Computed values

interstitial H near the interface of pseudomorphic Al0.5Ga0.5N on GaN(0001), 2.7 Å into the GaN from interface 1, the Ga face, (0001), of GaN against Al0.5Ga0.5N, bonded to 1 N at charge +1, bonded to 3 Ga at charge -1, Fermi level at the VBM of GaN, against H2 molecules by r2SCAN meta-GGA (remark: one site in one model; not checked against measurements) -> defect formation energy in charge state 0 2.93 eV, defect formation energy in charge state -1 4.42 eV
CN* on Si-precovered Ni-terminated δ-Ni2Si(100) (cell axes ordered b < a < c, 7.6 Si per nm²), slab cell with a surface area of 1.05 nm² by optB88-vdW//rev-vdW-DF2 (remark: the same calculation in rev-vdW-DF2 missed its lab check on clean surfaces) -> formation energy relative to CH4(g), NH3(g) and H2(g) 2.49 eV, ΔE_ads relative to the clean surface (positive = weaker adsorption) 0.61 eV
SiH2I adsorbed on Si-terminated IrSi(011) (axes b < a < c) precovered with 4.4 PF3 per nm², slab cell with a surface area of 1.57 nm² by rev-vdW-DF2 (remark: this method missed its lab check on clean surfaces; an adsorbed state may be short-lived) -> formation energy relative to SiH4(g), HI(g) and H2(g) -0.90 eV, ΔE_ads relative to the clean surface (positive = weaker adsorption) 1.68 eV
N(CH3)2 on (110)-oriented tetragonal MoSi2 with a mixed Mo/Si terminating layer by r²SCAN+rVV10//rev-vdW-DF2 (remark: the same calculation in rev-vdW-DF2 missed its lab check) -> formation energy relative to CH4(g), NH3(g) and H2(g) 1.37 eV
SiI2N(CH3)2 on the Si/Ti-terminated C54 TiSi2(131) surface (a < b < c setting) by r²SCAN+rVV10//rev-vdW-DF2 (remark: the same calculation in rev-vdW-DF2 missed its lab check; an adsorbate has partly split; some starts fell apart, so it may be short-lived) -> formation energy against CH4(g), NH3(g), SiH4(g), HI(g) and H2(g) -2.47 eV
V_O defect in the vicinity of the interface between a-Al2O3 and the (11-20) surface of ZnO, in a-Al2O3, 5.3 Å from interface 2, site bonded to 3 Al, EF at the ZnO VBM, referenced to molecular O2 by r2SCAN meta-GGA (remark: one site in one model; not checked against measurements) -> defect formation energy in charge state +1 4.67 eV, defect formation energy in charge state 0 6.37 eV
AlH2Cp adsorbed on Al-terminated D023-ZrAl3(110) by RPBE//rev-vdW-DF2 (remark: the same calculation in rev-vdW-DF2 missed its lab check) -> formation energy (against AlH2Cp(g)) -1.56 eV, formation energy w.r.t. Al(s) + CH4(g) + H2(g) 5.60 eV
CCCC(C)O adsorbed on Al/Cu-terminated θ-CuAl2(101) by optB88-vdW//rev-vdW-DF2 (remark: the same calculation in rev-vdW-DF2 missed its lab check) -> formation energy relative to CH4(g), H2O(g) and H2(g) 8.77 eV
C_i near the nitrided SiO2/4H-SiC(11-20) interface, 0.9 Å into the 4H-SiC from interface 2, bonded to 1 C + 2 Si at charge +2, bonded to 4 Si at charge -2, Fermi level at the VBM of 4H-SiC, against graphite by HISS (remark: one site in one model; the defect moves or rebonds away from this site; not checked against measurements) -> defect formation energy in charge state +1 3.51 eV, defect formation energy in charge state 0 4.89 eV
SiClF2 adsorbed on the Si-terminated HfSi(210) surface (b < c < a) by r²SCAN+rVV10//rev-vdW-DF2 (remark: the same calculation in rev-vdW-DF2 missed its lab check) -> energy of formation from HF(g), SiH4(g), HCl(g) and H2(g) -4.89 eV
AlH(iPr-amd) adsorbed on Al/Cu-terminated η2-CuAl(001) (axes b < c < a), iPr-amd: N,N'-diisopropylacetamidinate by RPBE//rev-vdW-DF2 (remark: the same calculation in rev-vdW-DF2 missed its lab check) -> formation energy (reference phases: Al(s), CH4(g), NH3(g), H2(g)) 7.90 eV
SiH3SiH2* on Ni/Si-terminated NiSi(111) precovered with 8.6 CO/nm², slab cell with a surface area of 1.16 nm² by rev-vdW-DF2 (remark: this method missed its lab check on clean surfaces; the surface itself rearranges; the layer rearranges into a higher form than its reference, and a lower one may exist) -> formation energy relative to SiH4(g) and H2(g) 0.24 eV, ΔE_ads relative to the clean surface (positive = weaker adsorption) 1.23 eV
oxygen vacancy in amorphous mixed In–Hf oxide, metal ratio In:Hf = 5:1, mean over sites, Fermi level at the conduction band minimum, against ½O2 by HSE06 hybrid DFT (remark: a learned potential made the glass; not checked against measurements; some of its traps are shallow in r2SCAN, and may ionise in a larger cell) -> formation energy in charge state 0 3.43 eV
oxygen vacancy near the a-La2O3/a-SiO2 interface, layer: amorphous La2O3, distance from interface 1: 0.5 Å, bonded atoms: 2 La + 1 Si, Fermi level: VBM of a-La2O3, reference: O2 molecules by r2SCAN meta-GGA (remark: one site in one model; a nearby site is lower; a lower state of another sort isn't counted; not converged with the cell's size; a lower structure may be missing; not checked against measurements) -> defect formation energy in charge state +2 3.69 eV
NH2 on the (321) surface of molybdenum precovered with 10.8 fluorine atoms per nm², slab cell with a surface area of 1.11 nm² by optB88-vdW//rev-vdW-DF2 (remark: the same calculation in rev-vdW-DF2 missed its lab check on clean surfaces) -> formation energy relative to NH3(g) and H2(g) -0.75 eV, ΔE_ads relative to the clean surface (positive = weaker adsorption) 1.00 eV
AlH(N(CH3)2) adsorption on Al-terminated Ni2Al3(10-11) by RPBE//rev-vdW-DF2 (remark: the same calculation in rev-vdW-DF2 missed its lab check) -> formation energy (reference phases: Al(s), CH4(g), NH3(g), H2(g)) 1.39 eV
interstitial O near the a-Al2O3/a-In3GaZn2O8 interface, 2.7 Å into the amorphous In3GaZn2O8 from interface 1, bonded to 1 In + 1 O + 1 Zn at charge +1, bonded to 2 Ga + 1 In at charge -2, Fermi level at the VBM of amorphous In3GaZn2O8, against O2 molecules by HISS (remark: one site in one model; not checked against measurements) -> defect formation energy in charge state -1 3.92 eV
an In vacancy near the interface of Al2O3 on cation-terminated In0.5Ga0.5As(001), 6.4 Å into the In0.5Ga0.5As from interface 2, the lower cation-terminated (001) face of In0.5Ga0.5As against Al2O3, at a site bonded to 4 As, Fermi level at the VBM of In0.5Ga0.5As, against tetragonal In by HISS (remark: one site in one model; a hybrid's energy for a metal is a doubtful reference; not checked against measurements) -> defect formation energy in charge state -1 4.71 eV, defect formation energy in charge state -2 5.12 eV, defect formation energy in charge state -3 6.04 eV
interstitial H near the a-La2O3/a-HfO2 interface, 0.7 Å from interface 1 in a-La2O3, bonded to 1 O for q = +1 and to 1 Hf + 2 La for q = -1, EF at the VBM of a-La2O3, relative to H2 molecules by r2SCAN meta-GGA (remark: one site in one model; not checked against measurements) -> defect formation energy in charge state 0 2.15 eV
interstitial O near the a-Al2O3/a-SiO2 interface, 3.4 Å into the amorphous Al2O3 from interface 1, bonded to 1 O + 1 Si at charge +1, bonded to 2 Si at charge -2, Fermi level at the VBM of amorphous Al2O3, against O2 molecules by HISS (remark: one site in one model; the defect moves or rebonds away from this site; not checked against measurements) -> defect formation energy in charge state 0 1.00 eV
SiH3 adsorbed on the silicon-terminated (112) face of tetragonal WSi2 already covered with 14.5 oxygen atoms per square nanometer, slab cell with a surface area of 1.24 nm² by rev-vdW-DF2 (remark: this method missed its lab check on clean surfaces; the surface itself rearranges; the layer has a lower arrangement that the search missed; may include a further rebuilding of the surface) -> formation energy relative to SiH4(g) and H2(g) 0.04 eV
nitrogen substituting for oxygen near the interface of amorphous SiO2 on amorphous InGaZnO4, 5.5 Å into the amorphous SiO2 from interface 1, at a site bonded to 2 Si, Fermi level at the VBM of amorphous InGaZnO4, against N2 molecules and O2 molecules by HSE06 hybrid DFT (remark: one site in one model; not converged with the cell's size; not checked against measurements) -> defect formation energy in charge state +2 2.66 eV
As vacancy near the interface of pseudomorphic Al0.25Ga0.75As on GaAs(001), 6.4 Å into the GaAs from interface 1, at a site bonded to 4 Ga, Fermi level at the VBM of GaAs, against grey As by r2SCAN meta-GGA (remark: one site in one model; not checked against measurements) -> defect formation energy in charge state +3 3.81 eV, defect formation energy in charge state +2 3.65 eV, defect formation energy in charge state +1 3.25 eV, defect formation energy in charge state 0 3.74 eV, defect formation energy in charge state -1 4.15 eV
N on O's site near the interface of SiO2 on the polar faces of Al0.25Ga0.75N, 2.5 Å into the amorphous SiO2 from interface 2, the N face, (000-1), of Al0.25Ga0.75N against SiO2, at a site bonded to 2 Si, Fermi level at the VBM of Al0.25Ga0.75N, against N2 molecules and O2 molecules by r2SCAN meta-GGA (remark: one site in one model; includes a wider rearrangement of the stack; not converged with the cell's size; not checked against measurements) -> defect formation energy in charge state +2 4.16 eV